Simulation summary

crystal	space group	case	method	remark	result
α-quartz SiO2	P3221	Te on O's site, charge 0, atom: Si with 3 O at 1.61 to 1.62 Å and 1 Te at 2.40 Å, 2.4 Å from the defect	PBEsol ΔSCF on r²SCAN geometries	such values missed their lab check; the frozen core may make Si's shifts 10 to 20% too large	Si 2p core-level shift relative to the perfect crystal -0.67 eV
the reaction CH3NC* → CH2NC* + H* on Al/Ir-terminated IrAl(110)	-	-	RPBE//rev-vdW-DF2	-	activation energy from the adsorbed reactant 1.46 eV
W$_{5}$Si$_{3}$	I4/mcm	missing Si atom, the 8h Si site	RPBE + dilute-defect thermodynamics	not checked against measurements	effective energy of formation of the defect at low temperature, stoichiometric crystal 1.39 eV
hydrogen substituting for oxygen (H_O) in a-InGaZnO$_{4}$ at a low density of 5.53 g/cm³	-	-	DD-PBE0	a learned potential made the glass; not checked against measurements; leaves out levels buried in the valence band; some of its traps are shallow in r2SCAN, and may ionise in a larger cell	standard deviation over sites of the occupied Kohn-Sham defect level, charge -1 0.43 eV
amorphous Al2O3 with 7.2 OH per nm²	-	reaction C2H5S* + H* → EtSH at a full inhibitor layer of ethanethiol (bound by EtSH + OH* → C2H5S* + H2O; 4.5 per nm²), 1.11 nm² cell	transition-state theory on ωB97M-V//r²SCAN+rVV10	r2SCAN+rVV10 missed its lab check on layers' densities and losses; one patch of a glass that a learned potential made; the slab has a lower form; with estimated vibrations	Arrhenius activation energy for product desorption into the gas phase at 250 °C 1.06 eV; log10[k$_{des}$(product) (s⁻¹)] at 250 °C 7.1
the gas-phase ligand exchange Ti(CH3)Cl3 + BH3 → TiHCl3 + BH2CH3	-	-	ωB97X-D3(BJ)	-	new Ti–H bond length in the first product 1.65 Å; Mayer bond order of the new Ti-H bond in the first product 0.97; partial atomic charge (Hirshfeld) on Ti in product 1 0.44 e; newly formed B–C bond distance in product 2 1.56 Å; B–C Mayer bond order in the second product (new bond) 1.16; Hirshfeld atomic charge of B in the second reaction product 0.18 e
Mo	Im$\bar{3}$m	aluminum replacing molybdenum at the pure screw (1/2)⟨111⟩ dislocation, Burgers vector b = 1/2⟨111⟩, ξ = ⟨111⟩, linear defect density of 1 per 8.1 Å	GGA-PBEsol	the same calculation in r2SCAN missed its lab check in other metals	segregation energy to the dislocation, sign chosen so that positive means attraction 0.34 eV
a-InZnO (In:Zn = 1:2)	-	O atom (neighbours In at 2.16 Å (which has 4 O), In at 2.25 Å (6 O), In at 2.37 Å (6 O), In at 2.44 Å (6 O); 2.66 Å from the defect) at an O vacancy (charge +1; the missing O was bonded to 2 In and 2 Zn; nearest metals In at 1.8 Å, Zn at 2.0 Å, In at 2.6 Å, Zn at 3.0 Å and Zn at 3.0 Å)	r2SCAN meta-GGA	not checked against measurements; a learned potential made the glass; this form is never the stable one in HSE06	Fermi contact coupling A$_{iso}$ of ¹⁷O -36.2 MHz; ¹⁷O hyperfine principal value (smallest in magnitude) -19.0 MHz; ¹⁷O hyperfine coupling A$_{yy}$ (intermediate-magnitude principal value) -19.5 MHz; ¹⁷O hyperfine coupling A$_{zz}$ (largest-magnitude principal value) -70.0 MHz